Calculated properties

LaNiO$_{6}$Br [P312, trigonal] (in the LaNiO$_{6}$I lattice) was studied in r2SCAN+rVV10, where its largest spin moment on one atom equals 1.669 μB. Within DFT-PBEsol, CuGeF$_{6}$ [P-31c, trigonal] is found to have a largest spin moment on one atom of 0.775 μB. Within DFT-PBEsol, Ba$_{2}$CoPO$_{6}$ [Fm-3m, cubic] (ferromagnetic (001) sheets with alternating magnetization) (remark: doubtful: the result may have an error that comes from the set-up or the analysis) is found to have a largest spin moment on one atom of 2.614 μB. CaCrF$_{6}$ [R-3, rhombohedral] was studied in HSE12s (remark: doubtful: it relaxed to a cell whose proportions differ from the given one's by over 8%), where its largest spin moment on one atom equals 1.745 μB. Within DFT-HSE06, GdVO4 [I41/amd] (-0.75% biaxial strain in the (100) plane) is found to have a largest spin moment on one atom of 6.843 μB. Within MS0, CsRbCdNiF$_{6}$ [F-43m, cubic] (ferromagnetic (111) sheets with alternating magnetization) is found to have a largest spin moment on one atom of 1.779 μB. ZrTaNbMoS$_{8}$ [Pmm2, orthorhombic] was studied in HSE12s, where its largest spin moment on one atom equals 0.478 μB. MnMoO$_{4}$ [P4/nbm, tetragonal] (in the CaMoO$_{4}$ lattice) was studied in vdW-DF2, where its largest spin moment on one atom equals 4.624 μB. MnZnCr$_{3}$AlSe$_{8}$ [R3m, rhombohedral] was studied in DFT-HSE06, where its largest spin moment on one atom equals 4.435 μB. MnAl$_{2}$PbO$_{6}$ [R3, rhombohedral] was studied in vdW-DF-cx (remark: not the ground state), where its largest spin moment on one atom equals 2.681 μB. Na$_{2}$CoF$_{2}$Cl$_{2}$ [C2/m, monoclinic] (↑↓↑↓ spin order) was studied in DFT-HSE06, where its largest spin moment on one atom equals 2.708 μB. Within HSEsol, Fe2TlTe3 [Cmcm] (spins up-down-up-down) is found to have a largest spin moment on one atom of 3.073 μB.